HSE06 gives interstitial N in alpha-Al2O3 (space group R-3c) (charge +3) an on-site force constant of N (softest direction) of 32.4 eV/Å², an on-site force constant of N (intermediate direction) of 32.4 eV/Å² and an on-site force constant of N (stiffest direction) of 46.3 eV/Å².